First-principles data

[PBEsol] Ir2Co5Ni (C2/m), +0.8% uniaxial strain along [100]: longest distance from Ir to its first shell of neighbours = 2.560 Å, mean transverse strain = -0.190 %
[PBE] IrNiGe2 (Pmn21), -0.5% biaxial strain in the (001) plane: longest distance from Ir to its first shell of neighbours = 3.063 Å, strain normal to the (001) plane = 0.597 %
[PBE] FeIrNi2 (Pmm2), at 12 GPa: longest distance from Ir to its first shell of neighbours = 2.630 Å, change in volume = -4.842 %
[PBEsol] alpha-Na2IrO3, -2.4% uniaxial strain along [010]: longest distance from Ir to its first shell of neighbours = 2.040 Å, mean transverse strain = 0.723 %
[r2SCAN] IrAgCuIn (Pmmm): longest distance from Ir to its first shell of neighbours = 2.864 Å
[PBE] RhIrO4 (Cmmm): longest distance from Ir to its first shell of neighbours = 1.999 Å
[PBEsol] PtIrGe2 (Pmc21), -1.6% biaxial strain in the (001) plane: longest distance from Ir to its first shell of neighbours = 2.982 Å, strain normal to the (001) plane = 1.376 %
[PBE] WRuIr2O8 (Cmmm), -2% biaxial strain in the (100) plane: longest distance from Ir to its first shell of neighbours = 2.024 Å, strain normal to the (100) plane = 1.119 %
[PBE] IrPt2PdSi4 (Pm), +3% uniaxial strain along [001]: longest distance from Ir to its first shell of neighbours = 3.011 Å, mean transverse strain = -0.986 %
[PBE] IrPtSi2 (P21/m), +0.75% biaxial strain in the (001) plane: longest distance from Ir to its first shell of neighbours = 3.023 Å, strain normal to the (001) plane = -0.625 %
[LDA] WIrO4 (Cmmm), -2.4% uniaxial strain along [010]: longest distance from Ir to its first shell of neighbours = 2.001 Å, mean transverse strain = 0.574 %
[PBE] NaLiIr2O4 (P2/m), +1.2% biaxial strain in the (010) plane: longest distance from Ir to its first shell of neighbours = 2.113 Å, strain normal to the (010) plane = -0.714 %